Q: What does DFT (r2SCAN) give for GaTiO3F(100) (P4/m)?
A: The surface energy σ is 0.59 J/m2.

Task: estimate the DFT (r2SCAN) result for ordered Mg0.25Zn0.75Se(001) (I-42m).
Answer: surface energy σ 0.57 J/m2

Q: What does DFT (r2SCAN) give for the (013) surface of IrPd2Sb2Te (Pnma)?
A: The surface energy σ is 0.70 J/m2.

Q: What does r²SCAN+rVV10 give for Ga6AlAs4Te4(100) (F-43m)?
A: The surface energy σ is 0.58 J/m2.

Q: What does DFT (r2SCAN) give for Mg11BeSnSi11As24(22-1) (P1)?
A: The surface energy σ is 0.73 J/m2.

Task: estimate the DFT (r2SCAN) result for ordered Mg0.5Zn0.5As2(111) (P222_1) (remark: perhaps lowered by a distortion).
Answer: surface energy σ 0.62 J/m2

Task: estimate the DFT (r2SCAN) result for the (110) surface of Fe4SiBi2 (I4/mcm).
Answer: surface energy σ 0.34 J/m2

Task: estimate the r²SCAN+rVV10 result for Sr2BeSb2(110) (I-42d).
Answer: surface energy σ 0.68 J/m2

Q: What does DFT (r2SCAN) give for ZrIrAs(10-13) (P6_3mc)?
A: The surface energy σ is 1.81 J/m2.

Task: estimate the r²SCAN+rVV10 result for GaAlSe3(001) (I4_1/amd).
Answer: surface energy σ 0.14 J/m2

Q: What does DFT (r2SCAN) give for the (01-1) surface of Cu14Hg3Si7Se24 (P1) (remark: perhaps lowered by a distortion)?
A: The surface energy σ is 0.27 J/m2.

Task: estimate the DFT (r2SCAN) result for Sr2Al3O6(110) (I-43m) (remark: may be polar).
Answer: surface energy σ 1.04 J/m2

Q: What does r²SCAN+rVV10 give for the (12-1) surface of Zr6VBr11 (P-1)?
A: The surface energy σ is 0.23 J/m2.

Task: estimate the DFT (r2SCAN) result for Y2GaSn(012) (P2_1/m).
Answer: surface energy σ 1.01 J/m2

Q: What does DFT (r2SCAN) give for Ba3TiO5(101) (I4/mcm)?
A: The surface energy σ is 0.69 J/m2.

Task: estimate the DFT (r2SCAN) result for AgCu2O4(10-1) (P2_1).
Answer: surface energy σ 0.98 J/m2

Task: estimate the DFT (PBEsol) result for a (10-11)-oriented surface of niccolite (NiAs) (no spin) (remark: perhaps lowered by a distortion).
Answer: surface energy σ 0.96 J/m2

Task: estimate the DFT (r2SCAN) result for the (112) surface of SrCu6In6 (Immm).
Answer: surface energy σ 0.86 J/m2

Q: What does DFT (r2SCAN) give for ordered InAs0.5P0.5(102) (I-42d)?
A: The surface energy σ is 0.65 J/m2.

Q: What does DFT (r2SCAN) give for ZrNbC2(20-21) (P6_3/mmc)?
A: The surface energy σ is 2.49 J/m2.

Task: estimate the DFT (r2SCAN) result for TiSb2(110) (I4/mcm).
Answer: surface energy σ 0.96 J/m2

Q: What does DFT (r2SCAN) give for HfTaRu2(110) (Fm-3m)?
A: The surface energy σ is 2.08 J/m2.

Q: What does DFT (r2SCAN) give for the (310) surface of Fe3Pt (Pm-3n)?
A: The surface energy σ is 2.27 J/m2.

Task: estimate the DFT (r2SCAN) result for V2W(01-11) (P-3m1).
Answer: surface energy σ 2.98 J/m2